First-principles data

## Pb3STe2 [Cmcm]
PBEsol0 results
remark: doubtful: it includes the strain energy of another functional's geometry
relative energy E$_{rel}$ (reference: I4/mmm ordering): -4.010 meV per atom